SCAN predicts that TiSi (No. 65) (input structure: Amm2 (No. 38)) (remark: doubtful: it includes the strain energy of another functional's geometry) has an energy per atom referenced to the Pnma structure of 260.4 meV per atom.
optB88-vdW gives MgGe2ZrO5 (No. 156) (-0.75% (0001) biaxial strain) a hole conductivity effective mass (directional harmonic mean) of 4.359 m₀.
DFT-LDA gives CuIn5Se8 (F-43m) a D(E) averaged from about 0.4 eV below to about 0.4 eV above EF of 0.246 states/eV per atom.
MACE-MPA-0 (machine-learned potential) gives PbTiBa2O6 (No. 123) a V/N of 14.8 A^3/atom.
GFN1-xTB (tight binding) predicts that Sn2Si3CGe4 (No. 160) (+1.5% (0001) biaxial strain) has a strain energy of 4.561 meV per atom and a mean in-plane stress σ∥ (positive = tensile) of 2.056 GPa.
DFT (PBE) gives ZnPdO2 (Pmna) (-1% biaxial strain in the (010) plane) a conduction-band effective mass of 0.53 m₀.
PET-OMAD-S (machine-learned potential) predicts that NiCoSi2 (No. 4) (ε_[100] = -1.2%, uniaxial) has a V/N of 10.7 A^3/atom.
DFT (PBE) gives rock-salt CaS (+2.4% (111) biaxial strain) a lattice constant a of 5.771 Å, a ρ_calc of 2.495 g/cm^3, a mean nearest-neighbour (NN) spacing of 2.886 Å, a shortest S–neighbor distance in the first coordination shell of 2.886 Å, a first-shell S bond distance (max.) of 2.886 Å and a (111) out-of-plane strain of -1.642 %. Experiment gives unstrained CaS (Fm-3m) a = 5.697 Å. Experiment gives unstrained CaS (cubic, Fm-3m) a density of 2.6 g/cm³.